Simulation summary

compound, symmetry, theory, magnetic moment [μB per atom], experimental value
CoNi, R3̄m, r²SCAN, 1.26, "CoNi (Fm-3m): saturation moment per atom = 1.2 μB (extrapolated to 0 K and infinite field, magnetic induction)"